Computed values

Bi$_2$AgRbSe$_4$ in R3m was studied in r²SCAN+rVV10, where its formation energy from the elements equals -0.59 eV per atom.

TiMgLu$_2$O$_6$ in P2$_1$/c was studied in the Bethe-Salpeter equation (on r²SCAN's bands), where its BSE binding energy of the lowest singlet exciton equals 1.071 eV, its energy of the first bright exciton relative to the lowest singlet exciton equals 0.000 meV, its energy of the first non-dark singlet exciton relative to the lowest singlet equals 0.000 meV, its total oscillator strength per unit volume of the lowest-energy bright exciton equals 0.26 per nm³, its lowest bright exciton oscillator strength for optimally polarised light equals 0.8 per nm³ and its exciton singlet–triplet splitting equals 200.2 meV.

Within r2SCAN, Ni$_4$MnLa in Cmmm is found to have a density of 8.03 g/cc, an energy above the convex hull of competing phases of 20 meV per atom, an atomisation energy per atom of 4.55 eV per atom and a DOS at the Fermi level of 0.62 per eV per atom.

β-Cu2HgI4 in I-42m was studied in r²SCAN+rVV10, where its formation energy from the elements equals -0.25 eV per atom.